| compound | space group | theory | remark | E_form [eV/atom] |
|---|---|---|---|---|
| SnAu₂Sb | P4/mmm | rSCAN | - | -0.04 |
| ZrTi₂Se₄Te₂ | P-3m1 | PET-MAD-S 1.6 (machine-learned potential) | doubtful: it includes the strain energy of another functional's geometry | -1.24 |
| AgNbHfMg | P4mm | DFT-r2SCAN | - | 0.03 |
| MoW₅Ta₆ | Immm | SOGGA11 | - | -0.12 |